Relaxed structures from a DFT study of these cases:
- interstitial Cl in TiC (Fm-3m)
- a neutral C vacancy in TiC (Fm-3m)
- Cl trapped at a vacancy of C in TiC (Fm-3m)
- a neutral Ti vacancy in TiC (Fm-3m); reconstructed, with host C displaced off the lattice sites
- Cl trapped at a vacancy of Ti in TiC (Fm-3m)
- Cl migration by the interstitial mechanism in TiC (Fm-3m); at rest Cl takes a site of C and pushes that atom out

They can include metastable forms, forms that only their symmetry keeps from distorting, and reference structures, such as a clean host or a free molecule. Many lattices were held, and may come from another functional. Learned potentials proposed many of the starting structures, and made any amorphous part.

A supercell (64 C, 1 Cl and 64 Ti atoms), relaxed in r2SCAN:
129
Lattice="0 8.6642 8.6642 8.6642 0 8.6642 8.6642 8.6642 0" pbc="T T T"
C 2.211 2.12 2.201
Ti 2.38 4.316 2.239
C 4.367 4.324 2.166
C 6.495 6.5 2.159
C 8.673 8.626 2.164
Ti 8.686 10.608 2.239
C 4.345 2.155 4.347
C 2.171 4.327 4.328
C 6.487 4.336 4.319
C 4.331 6.502 4.328
Ti 6.485 6.511 4.318
C 8.659 6.507 4.318
C 10.841 8.649 4.347
Ti 4.334 8.662 4.326
C 6.494 8.664 4.328
Ti 6.492 10.826 4.333
C 8.669 10.829 4.328
Ti 4.354 4.334 4.352
Ti 8.663 8.64 4.353
Ti 10.846 10.815 4.355
Ti 8.661 12.998 4.511
Ti 6.438 4.346 6.437
C 8.598 4.399 6.414
Ti 8.649 6.559 6.438
Ti 6.503 0.003 6.505
C 6.504 2.172 6.497
C 4.316 4.332 6.49
Ti 0 6.509 6.51
C 2.163 6.491 6.493
Ti 4.323 6.504 6.485
C 6.474 6.524 6.478
C 10.825 6.493 6.496
Ti 12.991 6.492 6.505
Ti 2.178 8.65 6.487
C 4.34 8.657 6.492
Ti 6.493 8.673 6.485
C 8.664 8.682 6.49
Ti 10.838 8.665 6.497
C 13.001 8.66 6.506
Ti 4.346 10.815 6.487
C 6.505 10.832 6.493
Ti 8.667 10.82 6.515
C 10.836 10.824 6.501
Ti 12.994 10.821 6.497
Ti 6.484 12.995 6.509
C 8.659 13.001 6.518
Ti 10.836 12.993 6.515
C 9.739 3.254 8.327
Ti 8.369 4.633 8.434
Ti 4.392 12.975 8.65
Ti 8.684 17.263 8.649
C 8.786 2.297 8.676
C 10.697 4.21 8.67
C 6.403 4.359 8.66
C 4.317 6.495 8.664
Ti 10.813 6.543 8.659
C 12.977 6.477 8.661
Ti 6.434 6.563 8.665
C 8.637 6.594 8.661
C 2.19 8.586 8.676
Ti 4.38 8.615 8.667
C 6.501 8.679 8.664
Ti 8.666 8.716 8.651
C 10.838 8.655 8.663
Ti 12.995 8.664 8.657
C 15.183 8.682 8.662
C 4.41 10.805 8.677
Ti 6.526 10.829 8.664
C 8.674 10.842 8.664
Ti 10.831 10.828 8.663
C 13.005 10.822 8.662
Ti 15.12 10.845 8.657
C 6.486 13 8.661
Ti 8.665 12.994 8.677
C 10.819 12.986 8.664
Ti 12.946 12.993 8.65
Ti 10.83 15.133 8.664
C 8.659 15.174 8.659
Ti 2.418 10.577 8.761
Cl 8.674 4.317 10.779
C 6.486 6.509 10.841
C 10.83 6.486 10.823
Ti 13.008 6.51 10.82
Ti 8.661 6.704 10.84
Ti 6.491 8.682 10.847
C 8.668 8.701 10.838
Ti 10.849 8.684 10.834
C 12.998 8.662 10.827
Ti 15.15 8.651 10.819
C 6.513 10.83 10.839
Ti 8.672 10.849 10.832
C 10.835 10.825 10.829
Ti 12.977 10.809 10.834
C 15.172 10.83 10.823
Ti 6.521 13 10.833
C 8.661 12.998 10.823
Ti 10.811 12.987 10.832
C 12.958 12.992 10.837
Ti 14.957 12.998 10.838
Ti 8.66 15.137 10.835
C 10.83 15.147 10.838
Ti 12.977 15.168 10.847
C 4.352 8.644 10.853
Ti 4.393 10.8 10.873
Ti 10.86 17.264 10.874
C 8.663 6.5 12.994
Ti 10.833 6.506 12.999
C 6.503 8.666 13.009
Ti 8.666 8.685 13.012
C 10.835 8.661 12.995
Ti 6.502 10.825 13
C 8.664 10.828 12.997
Ti 10.835 10.825 12.994
C 12.998 10.825 12.994
Ti 8.658 13.004 12.972
C 10.829 12.995 12.997
Ti 12.976 12.993 13.013
C 15.16 12.996 12.995
Ti 10.834 15.158 13.002
C 12.993 15.156 13.009
Ti 15.161 15.163 13.003
Ti 13.007 17.317 13.015
Ti 8.669 10.844 15.105
C 10.871 10.79 15.135
Ti 10.817 12.989 15.108
C 8.672 8.679 15.17
C 12.982 12.988 15.169
C 15.158 15.166 15.168
Ti 15.162 15.161 17.324

A supercell (64 C, 1 Cl and 64 Ti atoms), relaxed in r2SCAN:
129
Lattice="0 8.6642 8.6642 8.6642 0 8.6642 8.6642 8.6642 0" pbc="T T T"
Cl 2.25 2.078 2.25
C 4.348 4.334 2.175
C 6.497 6.499 2.158
C 8.662 8.646 2.175
C 4.35 2.154 4.35
C 2.176 4.334 4.348
Ti 4.345 4.336 4.345
C 6.495 4.336 4.317
C 4.331 6.508 4.331
Ti 6.487 6.51 4.321
C 8.66 6.502 4.316
C 6.488 8.665 4.332
Ti 8.663 8.652 4.344
C 8.663 10.822 4.347
C 10.842 8.644 4.351
Ti 8.679 12.98 4.356
Ti 10.847 10.819 4.558
Ti 6.431 4.351 6.431
C 8.63 4.367 6.409
Ti 8.643 6.565 6.431
Ti 6.51 0.003 6.51
C 6.507 2.173 6.507
C 4.317 4.336 6.495
C 2.158 6.499 6.497
Ti 4.321 6.51 6.487
C 6.473 6.525 6.472
C 10.824 6.49 6.507
Ti 12.993 6.485 6.511
Ti 10.838 8.65 6.52
C 4.332 8.665 6.487
Ti 6.487 8.677 6.487
C 8.66 8.68 6.495
C 13.004 8.656 6.51
C 6.498 10.838 6.497
Ti 8.649 10.834 6.527
C 10.835 10.824 6.548
Ti 13.011 10.822 6.521
C 8.658 13.003 6.482
Ti 10.825 13.011 6.526
Ti 8.393 4.607 8.392
C 6.409 4.367 8.63
Ti 6.431 6.565 8.642
C 8.63 6.589 8.63
Ti 6.527 10.834 8.649
Ti 10.825 15.133 8.647
C 4.316 6.502 8.659
Ti 10.808 6.537 8.655
C 12.98 6.486 8.663
C 2.175 8.646 8.662
Ti 4.344 8.652 8.662
C 6.495 8.68 8.66
Ti 8.661 8.697 8.661
C 10.831 8.656 8.668
Ti 12.998 8.663 8.663
C 15.174 8.681 8.665
C 4.347 10.822 8.663
C 8.664 10.843 8.664
Ti 10.83 10.831 8.687
C 13.004 10.829 8.667
Ti 15.121 10.853 8.655
Ti 4.357 12.98 8.679
C 6.482 13.003 8.657
Ti 8.66 12.999 8.659
C 10.818 12.996 8.664
Ti 12.964 13 8.66
C 8.656 15.179 8.656
Ti 8.678 17.302 8.677
C 8.761 2.357 8.761
C 10.639 4.234 8.759
C 9.488 3.495 9.489
C 8.76 4.234 10.639
C 6.507 6.49 10.823
Ti 8.655 6.537 10.807
C 10.834 6.524 10.834
Ti 13.02 6.525 10.828
C 4.351 8.644 10.841
Ti 15.134 8.64 10.826
Ti 6.52 8.65 10.837
C 8.669 8.656 10.831
Ti 10.832 8.682 10.831
C 12.996 8.664 10.827
Ti 4.558 10.819 10.846
C 6.548 10.824 10.835
Ti 8.688 10.831 10.83
C 10.834 10.827 10.833
Ti 12.979 10.829 10.832
C 15.136 10.827 10.834
Ti 6.526 13.011 10.824
C 8.664 12.996 10.818
Ti 10.83 12.974 10.829
C 13.004 12.992 10.83
Ti 15.124 13.005 10.806
Ti 8.647 15.133 10.825
C 10.836 15.111 10.835
Ti 13.011 15.141 10.837
Ti 10.841 17.102 10.84
Ti 10.925 4.532 10.925
Ti 17.126 10.734 10.928
Ti 6.511 6.485 12.993
C 8.663 6.486 12.979
Ti 10.828 6.525 13.02
C 6.51 8.656 13.004
Ti 8.664 8.663 12.997
C 10.828 8.664 12.995
Ti 12.995 8.666 12.995
Ti 6.521 10.823 13.011
C 8.667 10.829 13.004
Ti 10.832 10.829 12.978
C 12.994 10.832 12.994
Ti 15.134 10.834 13.02
Ti 8.661 13 12.963
C 10.83 12.992 13.004
Ti 12.999 12.997 12.998
C 15.174 12.996 12.981
Ti 10.837 15.141 13.011
C 13.003 15.15 13.003
Ti 13.014 17.311 13.014
Ti 10.826 8.64 15.134
C 10.835 10.827 15.136
Ti 13.02 10.834 15.134
Ti 8.656 10.853 15.121
Ti 10.807 13.005 15.124
C 8.665 8.681 15.174
C 12.981 12.996 15.173
Ti 15.16 13.004 15.16
C 15.163 15.162 15.162
Ti 17.319 15.163 15.16
Ti 10.928 10.734 17.125
Ti 15.16 15.163 17.318

A supercell (64 C, 1 Cl and 64 Ti atoms), relaxed in r2SCAN:
129
Lattice="0 8.6642 8.6642 8.6642 0 8.6642 8.6642 8.6642 0" pbc="T T T"
C 4.345 4.331 2.175
C 6.495 6.469 2.158
Ti 6.497 8.474 2.158
C 8.672 8.634 2.18
C 2.276 2.075 2.253
Ti 2.268 4.337 2.263
Ti 8.914 10.694 2.307
C 4.349 2.155 4.348
Ti 4.338 4.336 4.341
C 6.49 4.335 4.312
C 4.325 6.503 4.328
Ti 6.484 6.493 4.329
C 8.663 6.499 4.317
C 6.494 8.667 4.328
C 2.178 4.334 4.351
Ti 8.667 8.643 4.351
C 10.85 8.637 4.357
C 8.675 10.817 4.362
Ti 10.881 10.808 4.382
Ti 8.684 12.984 4.355
Ti 6.501 10.838 4.52
Ti 6.43 4.362 6.411
C 8.632 4.366 6.408
Ti 8.649 6.564 6.431
C 6.5 2.175 6.466
C 4.311 4.339 6.487
Ti 10.803 4.331 6.48
Ti 0.002 6.499 6.498
C 2.156 6.5 6.496
Ti 4.313 6.511 6.485
C 6.469 6.527 6.47
C 10.821 6.488 6.507
Ti 12.983 6.482 6.512
C 4.325 8.668 6.494
Ti 6.486 8.668 6.503
C 8.663 8.678 6.497
Ti 10.836 8.66 6.502
C 12.998 8.654 6.504
C 6.495 10.838 6.526
Ti 8.68 10.835 6.525
C 10.835 10.824 6.511
Ti 12.976 10.821 6.481
C 8.662 13.004 6.482
Ti 10.826 13.002 6.506
Ti 8.398 4.609 8.391
Ti 6.455 2.193 8.46
C 6.41 4.372 8.625
Ti 6.43 6.585 8.631
C 8.632 6.588 8.63
C 10.627 4.249 8.748
C 4.311 6.51 8.656
Ti 10.806 6.516 8.665
C 12.972 6.478 8.665
C 2.178 8.643 8.663
Ti 4.338 8.653 8.66
C 6.49 8.684 8.661
Ti 8.662 8.698 8.66
C 10.827 8.654 8.667
Ti 12.991 8.658 8.66
C 15.177 8.683 8.663
Ti 2.27 10.727 8.663
C 4.345 10.822 8.665
Ti 6.506 10.836 8.679
C 8.665 10.842 8.665
Ti 10.811 10.831 8.655
C 13.001 10.83 8.659
Ti 4.348 12.98 8.679
C 6.477 13 8.66
Ti 8.663 13 8.661
C 10.814 12.998 8.663
Ti 12.955 13.005 8.655
C 8.661 15.178 8.656
Ti 10.825 15.153 8.659
Ti 8.68 17.303 8.679
C 8.748 2.354 8.758
C 9.488 3.485 9.504
C 8.742 4.238 10.641
Ti 6.465 4.537 10.798
C 6.5 6.529 10.82
Ti 8.682 6.54 10.81
C 10.829 6.487 10.832
Ti 12.983 6.485 10.827
C 4.35 8.646 10.841
Ti 6.5 8.684 10.836
C 8.67 8.657 10.831
Ti 10.814 8.651 10.83
C 12.997 8.664 10.827
C 6.51 10.826 10.833
Ti 8.654 10.83 10.828
C 10.806 10.826 10.834
Ti 12.816 10.827 10.828
Cl 15.2 10.841 10.818
Ti 6.504 12.98 10.824
C 8.665 12.995 10.817
Ti 10.811 13.005 10.829
C 13.002 12.997 10.829
Ti 8.678 15.134 10.825
C 10.835 15.147 10.836
Ti 12.979 15.178 10.837
Ti 4.368 10.81 10.85
Ti 10.88 17.278 10.853
Ti 6.51 6.504 13.009
C 8.667 6.485 12.978
Ti 10.828 6.505 13.003
C 6.506 8.658 13.001
Ti 8.667 8.663 12.996
C 10.826 8.662 12.998
Ti 12.992 8.667 12.993
Ti 6.499 10.822 12.976
C 8.669 10.828 13.002
Ti 10.815 10.829 13.009
C 12.996 10.833 12.995
Ti 8.661 13 12.962
C 10.827 12.993 13.005
Ti 12.994 12.998 12.999
C 15.177 12.997 12.979
Ti 10.837 15.157 13
C 12.998 15.156 13.005
Ti 13.011 17.306 13.016
Ti 8.68 10.849 15.121
Ti 6.508 8.651 15.155
C 8.669 8.682 15.176
Ti 10.826 8.657 15.156
C 10.828 10.827 15.173
Ti 12.983 10.833 15.174
C 12.973 12.994 15.182
Ti 15.16 13.016 15.177
C 15.161 15.162 15.162
Ti 15.16 15.145 17.309

A supercell (63 C, 1 Cl and 64 Ti atoms), relaxed in r2SCAN:
128
Lattice="0 8.6642 8.6642 8.6642 0 8.6642 8.6642 8.6642 0" pbc="T T T"
Cl 2.165 2.165 2.166
C 4.335 4.336 2.167
Ti 6.516 4.35 2.167
Ti 4.35 6.516 2.167
C 6.498 6.498 2.166
Ti 8.646 6.479 2.165
Ti 6.479 8.646 2.165
C 8.66 8.66 2.165
C 4.335 2.167 4.336
C 2.166 4.336 4.336
Ti 4.338 4.338 4.338
C 6.502 4.335 4.335
Ti 8.662 4.334 4.334
C 4.335 6.502 4.335
Ti 6.499 6.499 4.338
C 8.661 6.495 4.335
Ti 4.334 8.662 4.334
C 6.495 8.662 4.335
Ti 8.662 8.662 4.335
C 10.83 8.662 4.335
C 8.661 10.83 4.335
Ti 6.516 2.167 4.35
Ti 2.166 6.516 4.35
Ti 10.836 10.836 4.526
Ti 4.35 2.167 6.517
C 6.498 2.166 6.498
Ti 8.646 2.165 6.48
Ti 2.167 4.35 6.516
C 4.335 4.335 6.502
Ti 6.499 4.338 6.5
C 8.661 4.335 6.496
C 2.165 6.498 6.498
Ti 4.337 6.499 6.5
C 6.498 6.499 6.499
Ti 8.661 6.499 6.499
C 10.83 6.498 6.498
Ti 2.164 8.646 6.48
C 4.334 8.662 6.495
Ti 6.499 8.661 6.499
C 8.662 8.662 6.502
Ti 10.831 8.65 6.516
C 12.998 8.661 6.501
C 6.498 10.83 6.498
Ti 8.65 10.831 6.516
C 10.829 10.829 6.53
C 8.661 12.998 6.501
Ti 15.143 10.829 8.646
Ti 10.829 15.143 8.646
C 8.66 2.165 8.661
Ti 4.334 4.334 8.663
C 6.495 4.335 8.662
Ti 8.662 4.334 8.663
C 10.83 4.334 8.662
C 4.334 6.495 8.662
Ti 6.498 6.499 8.661
C 8.662 6.501 8.662
Ti 10.831 6.516 8.651
C 12.998 6.501 8.662
C 2.164 8.66 8.661
Ti 4.334 8.662 8.663
C 6.501 8.662 8.662
Ti 8.663 8.663 8.664
C 10.83 8.663 8.663
Ti 12.997 8.662 8.662
C 15.158 8.661 8.661
C 4.334 10.83 8.662
Ti 6.516 10.831 8.651
C 8.663 10.83 8.663
Ti 10.832 10.832 8.68
C 12.995 10.83 8.665
C 6.5 12.998 8.661
Ti 8.661 12.997 8.662
C 10.83 12.996 8.665
C 8.66 15.158 8.661
C 8.662 4.334 10.83
Ti 10.836 4.526 10.837
C 6.498 6.498 10.83
Ti 8.65 6.516 10.831
C 10.829 6.53 10.829
C 4.334 8.662 10.83
Ti 6.516 8.65 10.831
C 8.663 8.663 10.831
Ti 10.832 8.679 10.832
C 12.995 8.664 10.83
Ti 4.526 10.836 10.837
C 6.529 10.829 10.829
Ti 8.679 10.832 10.832
C 10.83 10.83 10.83
Ti 12.98 10.828 10.829
C 15.129 10.831 10.832
Ti 17.133 10.824 10.824
C 8.664 12.996 10.83
Ti 10.828 12.98 10.829
C 12.997 12.997 10.83
Ti 15.144 13.01 10.829
C 10.831 15.13 10.832
Ti 13.009 15.144 10.829
Ti 10.823 17.134 10.824
C 8.661 6.5 12.999
C 6.5 8.661 12.999
Ti 8.661 8.662 12.998
C 10.83 8.664 12.996
C 8.664 10.83 12.996
Ti 10.828 10.828 12.981
C 12.997 10.83 12.997
Ti 15.144 10.829 13.01
C 10.83 12.997 12.997
Ti 12.996 12.996 12.997
C 15.158 12.998 12.998
Ti 17.325 12.998 12.998
Ti 10.829 15.144 13.01
C 12.998 15.159 12.998
Ti 15.161 15.161 13
Ti 12.997 17.325 12.998
C 10.831 10.831 15.13
Ti 13.009 10.829 15.144
Ti 10.829 13.01 15.144
C 8.66 8.661 15.159
C 12.998 12.998 15.159
Ti 15.161 12.999 15.162
Ti 12.999 15.161 15.161
C 15.161 15.161 15.162
Ti 17.322 15.16 15.161
Ti 15.16 17.322 15.161
Ti 10.823 10.824 17.134
Ti 12.997 12.997 17.326
Ti 15.16 15.16 17.323
Ti 17.321 17.322 17.322

A supercell (64 C, 1 Cl and 63 Ti atoms), relaxed in r2SCAN:
128
Lattice="0 8.6642 8.6642 8.6642 0 8.6642 8.6642 8.6642 0" pbc="T T T"
Ti 2.226 2.226 0
C 2.169 2.169 2.165
Ti 4.354 2.183 2.174
C 4.331 4.332 2.174
Ti 6.48 4.309 2.173
Ti 2.182 4.355 2.174
Ti 4.309 6.48 2.173
C 6.492 6.492 2.167
Cl 8.663 8.664 2.16
Ti 2.178 2.178 4.345
C 4.338 2.168 4.339
C 2.167 4.338 4.339
Ti 4.331 4.331 4.34
C 6.495 4.326 4.338
C 4.325 6.495 4.339
Ti 6.486 6.486 4.342
C 8.662 6.49 4.33
C 6.49 8.662 4.33
C 10.84 8.666 4.33
C 8.665 10.84 4.33
Ti 8.663 8.663 4.502
C 6.529 2.134 6.509
Ti 4.327 2.175 6.503
Ti 8.685 2.266 6.479
Ti 2.174 4.327 6.503
C 4.332 4.332 6.503
Ti 6.489 4.336 6.502
C 8.67 4.305 6.502
C 2.134 6.529 6.509
Ti 4.335 6.489 6.502
C 6.492 6.492 6.503
Ti 8.662 6.494 6.509
C 10.831 6.496 6.496
Ti 15.057 8.643 6.481
Ti 2.265 8.686 6.479
C 4.304 8.67 6.502
Ti 6.493 8.663 6.509
C 8.663 8.663 6.529
Ti 10.832 8.666 6.514
C 13.022 8.657 6.501
C 6.496 10.831 6.496
Ti 8.666 10.833 6.514
C 10.835 10.835 6.503
C 8.657 13.023 6.501
Ti 8.643 15.058 6.481
C 8.718 1.939 8.617
Ti 6.491 2.171 8.65
Ti 8.679 4.367 8.649
Ti 2.171 6.492 8.65
C 15.387 8.609 8.615
C 1.939 8.719 8.617
Ti 4.367 8.679 8.649
C 8.609 15.387 8.615
Ti 4.331 4.331 8.659
C 6.512 4.316 8.659
C 10.838 4.339 8.663
Ti 12.995 4.331 8.662
C 4.316 6.513 8.659
Ti 6.495 6.496 8.66
C 8.665 6.48 8.662
Ti 10.826 6.502 8.662
C 12.988 6.489 8.663
Ti 12.96 8.647 8.654
C 6.48 8.666 8.662
Ti 8.665 8.666 8.662
C 10.847 8.661 8.661
C 4.338 10.839 8.663
Ti 6.501 10.826 8.662
C 8.661 10.848 8.661
Ti 10.832 10.833 8.661
C 13.011 10.816 8.659
C 6.489 12.988 8.663
Ti 8.647 12.96 8.654
C 10.816 13.011 8.659
Ti 6.488 4.344 10.82
C 8.665 4.353 10.823
Ti 4.344 6.488 10.82
C 6.494 6.494 10.82
Ti 8.662 6.502 10.811
C 10.828 6.498 10.829
C 4.352 8.665 10.823
Ti 6.502 8.663 10.811
C 8.661 8.662 10.841
Ti 10.826 8.665 10.814
C 12.974 8.661 10.823
C 6.497 10.828 10.829
Ti 8.665 10.827 10.814
C 10.832 10.832 10.82
Ti 12.982 10.839 10.82
C 15.166 10.824 10.822
C 8.661 12.974 10.823
Ti 10.839 12.982 10.82
C 12.995 12.996 10.822
C 10.824 15.167 10.822
Ti 8.672 2.339 10.871
Ti 2.338 8.671 10.871
Ti 14.987 8.657 10.868
Ti 8.657 14.987 10.867
Ti 8.664 8.664 12.861
Ti 8.663 4.341 13.004
Ti 6.502 6.502 12.996
C 8.661 6.515 13.008
Ti 10.816 6.511 13.009
Ti 4.34 8.663 13.004
C 6.514 8.662 13.008
C 10.813 8.666 13.007
Ti 12.983 8.663 13.001
Ti 6.51 10.816 13.009
C 8.666 10.813 13.007
Ti 10.824 10.824 12.996
C 12.996 10.833 12.991
Ti 15.153 10.837 12.997
Ti 8.663 12.984 13.001
C 10.833 12.996 12.991
Ti 12.995 12.995 12.984
C 15.159 12.995 12.991
Ti 10.837 15.154 12.997
C 12.995 15.159 12.991
C 10.834 10.834 15.148
C 15.157 15.157 15.149
Ti 13.01 10.846 15.151
Ti 10.846 13.011 15.151
C 12.996 12.996 15.154
Ti 15.143 12.98 15.151
Ti 12.979 15.144 15.151
C 9.195 9.195 17.014
C 16.796 16.797 17.013
Ti 15.101 15.101 17.325
